Computed values

interstitial hydrogen near the interface between amorphous SiO₂ and the underlying amorphous InGaZnO₄, 1.9 Å from interface 2 in a-InGaZnO₄, bonded to 1 O for q = +1 and to 1 Zn for q = -1 by TASK (remark: one site in one model; shallow levels aren't counted) -> only stable charge state within the gap of amorphous InGaZnO₄ 1 e